Crystal; Symmetry; Functional; Result
V₅W₄Rh; No. 123; r2SCAN meta-GGA; "Drude plasma energy ħΩ_p 4.51 eV; Fermi velocity vF (rms) 4.11 ×10⁵ m/s; ρ0 × λ 11.6 ×10⁻¹⁶ Ω m²; min. plasma freq. 3.71 eV; maximum plasma frequency 4.86 eV; resistivity–mean free path product along the best axis 10.1 ×10⁻¹⁶ Ω m²"
CaAg₉Sn₂; No. 166; r2SCAN meta-GGA; "Drude plasma energy ħΩ_p 4.55 eV; Fermi velocity vF (rms) 6.66 ×10⁵ m/s; ρ0 × λ 17.4 ×10⁻¹⁶ Ω m²; min. plasma freq. 4.33 eV; maximum plasma frequency 4.96 eV; resistivity–mean free path product along the best axis 15.0 ×10⁻¹⁶ Ω m²"
Mg2CrGa3; Cmcm; r2SCAN meta-GGA; "Drude plasma energy ħΩ_p 3.54 eV; Fermi velocity vF (rms) 5.67 ×10⁵ m/s; ρ0 × λ 23.7 ×10⁻¹⁶ Ω m²; min. plasma freq. 1.59 eV; maximum plasma frequency 4.73 eV; resistivity–mean free path product along the best axis 14.3 ×10⁻¹⁶ Ω m²"
Ca₂Ag₂F₇; No. 12; r2SCAN meta-GGA; "Drude plasma energy ħΩ_p 0.39 eV; Fermi velocity vF (rms) 0.66 ×10⁵ m/s; ρ0 × λ 237 ×10⁻¹⁶ Ω m²; min. plasma freq. 0.20 eV; maximum plasma frequency 0.46 eV; resistivity–mean free path product along the best axis 170 ×10⁻¹⁶ Ω m²"
Mg2RhZn; Pm; r2SCAN meta-GGA; "Drude plasma energy ħΩ_p 4.26 eV; Fermi velocity vF (rms) 6.02 ×10⁵ m/s; ρ0 × λ 17.9 ×10⁻¹⁶ Ω m²; min. plasma freq. 3.25 eV; maximum plasma frequency 5.04 eV; resistivity–mean free path product along the best axis 13.4 ×10⁻¹⁶ Ω m²"
LaCu₂; No. 141; r2SCAN meta-GGA; "Drude plasma energy ħΩ_p 3.93 eV; Fermi velocity vF (rms) 4.38 ×10⁵ m/s; ρ0 × λ 15.1 ×10⁻¹⁶ Ω m²; min. plasma freq. 3.92 eV; maximum plasma frequency 3.94 eV; resistivity–mean free path product along the best axis 13.4 ×10⁻¹⁶ Ω m²"
Pd₅InBi; No. 123; r2SCAN meta-GGA; "Drude plasma energy ħΩ_p 3.76 eV; Fermi velocity vF (rms) 7.03 ×10⁵ m/s; ρ0 × λ 26.9 ×10⁻¹⁶ Ω m²; min. plasma freq. 3.34 eV; maximum plasma frequency 4.47 eV; resistivity–mean free path product along the best axis 19.8 ×10⁻¹⁶ Ω m²"
Ti₂Ru₄Ga₃; No. 164; r2SCAN meta-GGA; "Drude plasma energy ħΩ_p 2.67 eV; Fermi velocity vF (rms) 3.94 ×10⁵ m/s; ρ0 × λ 28.8 ×10⁻¹⁶ Ω m²; min. plasma freq. 2.61 eV; maximum plasma frequency 2.78 eV; resistivity–mean free path product along the best axis 25.5 ×10⁻¹⁶ Ω m²"
LaYRh4; F-43m; r2SCAN meta-GGA; "Drude plasma energy ħΩ_p 3.41 eV; Fermi velocity vF (rms) 4.18 ×10⁵ m/s; ρ0 × λ 18.2 ×10⁻¹⁶ Ω m²"
Sc₄Co₃Pd; No. 123; r2SCAN meta-GGA; "Drude plasma energy ħΩ_p 4.50 eV; Fermi velocity vF (rms) 5.97 ×10⁵ m/s; ρ0 × λ 15.3 ×10⁻¹⁶ Ω m²; min. plasma freq. 4.49 eV; maximum plasma frequency 4.50 eV; resistivity–mean free path product along the best axis 15.3 ×10⁻¹⁶ Ω m²"
CaFe12B6; R-3m; r2SCAN meta-GGA; "Drude plasma energy ħΩ_p 3.21 eV; Fermi velocity vF (rms) 2.84 ×10⁵ m/s; ρ0 × λ 16.4 ×10⁻¹⁶ Ω m²; min. plasma freq. 3.07 eV; maximum plasma frequency 3.28 eV; resistivity–mean free path product along the best axis 15.8 ×10⁻¹⁶ Ω m²"
Sc₂ZrRh₄Zn; No. 166; r2SCAN meta-GGA; "Drude plasma energy ħΩ_p 3.43 eV; Fermi velocity vF (rms) 5.21 ×10⁵ m/s; ρ0 × λ 23.9 ×10⁻¹⁶ Ω m²; min. plasma freq. 3.35 eV; maximum plasma frequency 3.46 eV; resistivity–mean free path product along the best axis 23.3 ×10⁻¹⁶ Ω m²"
MgCu₂In; No. 194; r2SCAN meta-GGA; "Drude plasma energy ħΩ_p 7.07 eV; Fermi velocity vF (rms) 11.1 ×10⁵ m/s; ρ0 × λ 11.2 ×10⁻¹⁶ Ω m²; min. plasma freq. 5.57 eV; maximum plasma frequency 7.72 eV; resistivity–mean free path product along the best axis 9.71 ×10⁻¹⁶ Ω m²"
CaFe₂Si₃; No. 63; r2SCAN meta-GGA; "Drude plasma energy ħΩ_p 2.09 eV; Fermi velocity vF (rms) 3.25 ×10⁵ m/s; ρ0 × λ 38.5 ×10⁻¹⁶ Ω m²; min. plasma freq. 1.92 eV; maximum plasma frequency 2.33 eV; resistivity–mean free path product along the best axis 30.6 ×10⁻¹⁶ Ω m²"
CaBe2Ge2-type YIr₂Si₂; -; r2SCAN meta-GGA; "Drude plasma energy ħΩ_p 4.03 eV; Fermi velocity vF (rms) 4.91 ×10⁵ m/s; ρ0 × λ 15.9 ×10⁻¹⁶ Ω m²; min. plasma freq. 2.19 eV; maximum plasma frequency 4.69 eV; resistivity–mean free path product along the best axis 12.1 ×10⁻¹⁶ Ω m²"
Ag3CrS4; Pmn21; r2SCAN meta-GGA; "Drude plasma energy ħΩ_p 1.06 eV; Fermi velocity vF (rms) 1.40 ×10⁵ m/s; ρ0 × λ 66.6 ×10⁻¹⁶ Ω m²; min. plasma freq. 0.90 eV; maximum plasma frequency 1.26 eV; resistivity–mean free path product along the best axis 48.7 ×10⁻¹⁶ Ω m²"
ScCo₄Ru; No. 216; r2SCAN meta-GGA; "Drude plasma energy ħΩ_p 3.50 eV; Fermi velocity vF (rms) 3.31 ×10⁵ m/s; ρ0 × λ 14.9 ×10⁻¹⁶ Ω m²; transport spin polarization 36 %"
Ca₂Co(CN)₂; No. 72; r2SCAN meta-GGA; "Drude plasma energy ħΩ_p 1.85 eV; Fermi velocity vF (rms) 2.67 ×10⁵ m/s; ρ0 × λ 41.3 ×10⁻¹⁶ Ω m²; min. plasma freq. 0.86 eV; maximum plasma frequency 2.23 eV; resistivity–mean free path product along the best axis 29.3 ×10⁻¹⁶ Ω m²"
La₂Cu₂Si; No. 12; r2SCAN meta-GGA; "Drude plasma energy ħΩ_p 2.07 eV; Fermi velocity vF (rms) 2.33 ×10⁵ m/s; ρ0 × λ 29.2 ×10⁻¹⁶ Ω m²; min. plasma freq. 1.77 eV; maximum plasma frequency 2.27 eV; resistivity–mean free path product along the best axis 25.3 ×10⁻¹⁶ Ω m²"
Sr₃Mg₂Au₃In; No. 38; r2SCAN meta-GGA; "Drude plasma energy ħΩ_p 3.77 eV; Fermi velocity vF (rms) 5.07 ×10⁵ m/s; ρ0 × λ 19.8 ×10⁻¹⁶ Ω m²; min. plasma freq. 3.03 eV; maximum plasma frequency 4.31 eV; resistivity–mean free path product along the best axis 15.3 ×10⁻¹⁶ Ω m²"
Mg4PtAg3; P4/mmm; r2SCAN meta-GGA; "Drude plasma energy ħΩ_p 7.51 eV; Fermi velocity vF (rms) 11.3 ×10⁵ m/s; ρ0 × λ 10.2 ×10⁻¹⁶ Ω m²; min. plasma freq. 7.35 eV; maximum plasma frequency 7.59 eV; resistivity–mean free path product along the best axis 9.96 ×10⁻¹⁶ Ω m²"
Y3ScZn; Cmcm; r2SCAN meta-GGA; "Drude plasma energy ħΩ_p 2.20 eV; Fermi velocity vF (rms) 2.26 ×10⁵ m/s; ρ0 × λ 25.5 ×10⁻¹⁶ Ω m²; min. plasma freq. 0.97 eV; maximum plasma frequency 2.60 eV; resistivity–mean free path product along the best axis 17.1 ×10⁻¹⁶ Ω m²"
MnFeAl2; P4/mmm; r2SCAN meta-GGA; "Drude plasma energy ħΩ_p 3.25 eV; Fermi velocity vF (rms) 3.46 ×10⁵ m/s; ρ0 × λ 16.9 ×10⁻¹⁶ Ω m²; min. plasma freq. 3.17 eV; maximum plasma frequency 3.40 eV; resistivity–mean free path product along the best axis 16.7 ×10⁻¹⁶ Ω m²"
SrAg₂In₂; No. 12; r2SCAN meta-GGA; "Drude plasma energy ħΩ_p 4.86 eV; Fermi velocity vF (rms) 7.99 ×10⁵ m/s; ρ0 × λ 18.1 ×10⁻¹⁶ Ω m²; min. plasma freq. 4.60 eV; maximum plasma frequency 5.27 eV; resistivity–mean free path product along the best axis 16.6 ×10⁻¹⁶ Ω m²"
Ta5Nb6Sb; Immm; r2SCAN meta-GGA; "Drude plasma energy ħΩ_p 4.19 eV; Fermi velocity vF (rms) 3.26 ×10⁵ m/s; ρ0 × λ 9.95 ×10⁻¹⁶ Ω m²; min. plasma freq. 3.37 eV; maximum plasma frequency 5.04 eV; resistivity–mean free path product along the best axis 7.24 ×10⁻¹⁶ Ω m²"
ScTi₂P; No. 63; r2SCAN meta-GGA; "Drude plasma energy ħΩ_p 2.37 eV; Fermi velocity vF (rms) 2.43 ×10⁵ m/s; ρ0 × λ 22.7 ×10⁻¹⁶ Ω m²; min. plasma freq. 2.05 eV; maximum plasma frequency 2.69 eV; resistivity–mean free path product along the best axis 17.9 ×10⁻¹⁶ Ω m²"
BaRh₂Ga₂; No. 139; r2SCAN meta-GGA; "Drude plasma energy ħΩ_p 2.71 eV; Fermi velocity vF (rms) 4.42 ×10⁵ m/s; ρ0 × λ 32.6 ×10⁻¹⁶ Ω m²; min. plasma freq. 2.71 eV; maximum plasma frequency 2.72 eV; resistivity–mean free path product along the best axis 28.3 ×10⁻¹⁶ Ω m²"
ErPt₃Al₅; No. 62; r2SCAN meta-GGA; "Drude plasma energy ħΩ_p 3.98 eV; Fermi velocity vF (rms) 5.98 ×10⁵ m/s; ρ0 × λ 19.2 ×10⁻¹⁶ Ω m²; min. plasma freq. 2.76 eV; maximum plasma frequency 5.52 eV; resistivity–mean free path product along the best axis 10.7 ×10⁻¹⁶ Ω m²"
BaMg₉Zn₂; No. 141; r2SCAN meta-GGA; "Drude plasma energy ħΩ_p 3.02 eV; Fermi velocity vF (rms) 4.76 ×10⁵ m/s; ρ0 × λ 28.8 ×10⁻¹⁶ Ω m²; min. plasma freq. 2.69 eV; maximum plasma frequency 3.17 eV; resistivity–mean free path product along the best axis 26.5 ×10⁻¹⁶ Ω m²"
Y3MgZn4; R-3m; r2SCAN meta-GGA; "Drude plasma energy ħΩ_p 3.53 eV; Fermi velocity vF (rms) 4.47 ×10⁵ m/s; ρ0 × λ 18.6 ×10⁻¹⁶ Ω m²; min. plasma freq. 3.17 eV; maximum plasma frequency 4.17 eV; resistivity–mean free path product along the best axis 13.4 ×10⁻¹⁶ Ω m²"
YScGa₂; No. 38; r2SCAN meta-GGA; "Drude plasma energy ħΩ_p 3.14 eV; Fermi velocity vF (rms) 3.68 ×10⁵ m/s; ρ0 × λ 19.6 ×10⁻¹⁶ Ω m²; min. plasma freq. 2.64 eV; maximum plasma frequency 3.44 eV; resistivity–mean free path product along the best axis 16.0 ×10⁻¹⁶ Ω m²"
Hf₂PtAu₃; No. 99; r2SCAN meta-GGA; "Drude plasma energy ħΩ_p 3.62 eV; Fermi velocity vF (rms) 6.41 ×10⁵ m/s; ρ0 × λ 24.6 ×10⁻¹⁶ Ω m²; min. plasma freq. 1.30 eV; maximum plasma frequency 4.34 eV; resistivity–mean free path product along the best axis 17.2 ×10⁻¹⁶ Ω m²"